Calculated properties

| Formula | Symmetry | System | Theory | Remark | ²⁵Mg A-tensor eigenvalue closest to zero [MHz] | Principal value of A(²⁵Mg) with the second-largest magnitude [MHz] | Magnesium-25 hyperfine interaction along the principal axis of strongest coupling [MHz] |
|---|---|---|---|---|---|---|---|
| MgO | Fm$\bar{3}$m | $\mathrm{Rh_{Mg}}$, charge -1, spin 1, about Oh symmetry, nucleus: Mg with 6 O at 1.97 to 2.12 Å, 4.25 Å from the atom with the most spin, mean of 6 alike | HSE | the isotropic part lacks core polarization | -1.88 | -1.88 | -2.46 |